Simulation summary

Crystal, System, Theory, "Mean O charge state from Bader partitioning, positive for electron loss [e]"
Pca2₁ HfO₂ with 6.25% Ti on the cation sites, "(001) film at +1% biaxial strain, one quasi-random Hf30Ti2O64 cell", r2SCAN+rVV10, -1.35